First-principles data

Formula  Space group  Case  lab value  Functional  T_N (fit to magnetic configurations) [K]
lithium manganese arsenide LiMnAs  R3̄m, #166  transition: Néel  LiMnAs (P4/nmm): Néel temperature = 374 K  r2SCAN fit to orders, Monte Carlo  120